Simulation summary

1. Mg5S4Se (I4/mmm): r2SCAN harmonic average of the effective mass of holes over crystal directions 0.507 mₑ, arithmetic mean of the Voigt and Reuss shear moduli 55.27 GPa, aggregate Young's modulus Y (VRH) 133.9 GPa, single-crystal elastic constant C11 152.8 GPa, single-crystal elastic constant C12 36.61 GPa
2. Ba4Zn3HgAs4 (P1): HSE06 (remark: doubtful) harmonic average of the effective mass of holes over crystal directions 0.842 mₑ
3. PbAs2S4 (R-3m): r2SCAN+rVV10+SOC harmonic average of the effective mass of holes over crystal directions 0.490 mₑ
4. Sn2ZnO3 (P21/m): AK13 harmonic average of the effective mass of holes over crystal directions 1.652 mₑ
5. Ba2LaTaSe6 (R-3): r2SCAN+D3(BJ) harmonic average of the effective mass of holes over crystal directions 0.363 mₑ
6. MgV2F6 (C2/m): HSE06+D3(BJ) (remark: not the ground state; doubtful) harmonic average of the effective mass of holes over crystal directions 6.483 mₑ
7. BaSrCdTeO6 (Cm): r2SCAN (remark: doubtful) harmonic average of the effective mass of holes over crystal directions 2.072 mₑ
8. SrCu2Te2 (P-3m1): LDA harmonic average of the effective mass of holes over crystal directions 0.203 mₑ
9. Tl3TeI (C2/m): rVV10 harmonic average of the effective mass of holes over crystal directions 0.634 mₑ, arithmetic mean of the Voigt and Reuss shear moduli 5.55 GPa, aggregate Young's modulus Y (VRH) 15.27 GPa, Poisson's ratio from the Hill-averaged bulk and shear moduli 0.376, longitudinal wave velocity of the polycrystalline aggregate 1.942 km/s
10. HfSnSSe3 (Cm): r2SCAN+SOC harmonic average of the effective mass of holes over crystal directions 0.419 mₑ
11. Ca2ZnTe3 (P-3m1): LDA harmonic average of the effective mass of holes over crystal directions 0.278 mₑ, arithmetic mean of the Voigt and Reuss shear moduli 24.21 GPa, aggregate Young's modulus Y (VRH) 62.91 GPa, single-crystal elastic constant C11 79.73 GPa, single-crystal elastic constant C12 39.58 GPa
12. Lu2BrClI4 (Pm): mTASK (remark: doubtful) harmonic average of the effective mass of holes over crystal directions 0.682 mₑ
13. Mg3Ge2CN6 (C2/m): LDA harmonic average of the effective mass of holes over crystal directions 0.959 mₑ
14. CsAlBiH (P3m1): PBEsol harmonic average of the effective mass of holes over crystal directions 0.104 mₑ, arithmetic mean of the Voigt and Reuss shear moduli 14.44 GPa, aggregate Young's modulus Y (VRH) 36.10 GPa, single-crystal elastic constant C11 58.30 GPa, single-crystal elastic constant C12 18.29 GPa
15. Sn2AlNbO6 (Pmm2): r2SCAN (remark: doubtful) harmonic average of the effective mass of holes over crystal directions 0.480 mₑ
16. CsAcO2 (P6_3/mmc): r2SCAN (remark: doubtful) harmonic average of the effective mass of holes over crystal directions 2.017 mₑ